Formula, Space group, Case, Functional, Remark, Result
ScAu2In, Fm-3m, (110) surface, r2SCAN, -, work function 4.23 eV
(110) GeSi31 surface, I-43m, -, r2SCAN, may be polar, surface formation energy 1.70 J m-2
(10-12) omega-WB2 surface, -, -, r2SCAN+rVV10, -, work function 4.77 eV
ZrOs, Pm-3m, (110) surface, r2SCAN, -, work function 4.34 eV